First-principles data

We ran r2SCAN+rVV10, for its lowest face on Ba5Sb4Te3 (space group C2/m, monoclinic) and found that its surface energy is 0.33 J/m² and its work function is 3.54 eV. We ran r2SCAN, for its lowest face on Al6Ga3CdHg3Pd3Ir8 (space group Pmm2, orthorhombic) and found that its surface energy is 0.35 J/m² and its work function is 4.28 eV.